DFT results

At the r²SCAN+rVV10 level, amorphous Si86Ca14 oxynitride with 25% N (remark: a learned potential made the glass; this method failed its lab check; its conductivities tend to be low) shows a κAF at 100 K of 0.419 W/mK, a κAF at 150 K of 0.606 W/mK, a κAF at 200 K of 0.739 W/mK, a κAF at 250 K of 0.836 W/mK, a κAF at 400 K of 1.01 W/mK and a κAF at 500 K of 1.07 W/mK.

At the r²SCAN with HSE06's shift level, amorphous aluminum silicon oxynitride (Si/(Al+Si) = 0.42, N/(N+O) = 0.37) (remark: a learned potential made the glass) shows a theoretical Eg (Tauc) of 5.181 eV and an index of refraction at 633 nm of 1.789.

At the r²SCAN level, amorphous Cu59Zr41 (remark: a learned potential made the glass; this method failed its lab check) shows a κ_tot at 100 K of 1.93 W/mK, a κ_tot at 150 K of 2.72 W/mK, a κ_tot at 200 K of 3.46 W/mK, a κ_tot at 250 K of 4.21 W/mK, a κ_tot at 400 K of 6.46 W/mK and a κ_tot at 500 K of 7.98 W/mK.

At the r²SCAN level, Co₀.₆₉Nb₀.₁₇W₀.₁₄ amorphous alloy (remark: a learned potential made the glass) shows a harmonic specific heat at 100 K of 0.180 kJ/(kg K), a harmonic specific heat at 150 K of 0.234 kJ/(kg K), a harmonic specific heat at 200 K of 0.261 kJ/(kg K), a harmonic specific heat at 250 K of 0.275 kJ/(kg K), a harmonic specific heat at 300 K of 0.283 kJ/(kg K) and a harmonic specific heat at 400 K of 0.292 kJ/(kg K).

At the r²SCAN with HSE06's shift level, amorphous Ge28Se49S23 (remark: a learned potential made the glass; this method failed a lab check: Tauc gap, between like materials) shows a theoretical Eg (Tauc) of 1.828 eV.

According to r²SCAN, a-Ge₀.₁₈As₀.₁₁Te₀.₅₃Se₀.₁₈ (remark: a learned potential made the glass) has a static relative permittivity εr of 20.620.

According to r²SCAN, Ni₀.₆₃Cu₀.₀₉Si₀.₂₈ amorphous alloy (remark: a learned potential made the glass; some cells are partly ordered) has a Kubo-Greenwood resistivity at 300 K of 117 micro-ohm cm.

According to r²SCAN with HSE06's shift, a-Si₀.₆₄Al₀.₂Zr₀.₁₆O₁.₉ (remark: a learned potential made the glass) has a theoretical Eg (Tauc) of 5.722 eV and an index of refraction at 633 nm of 1.574.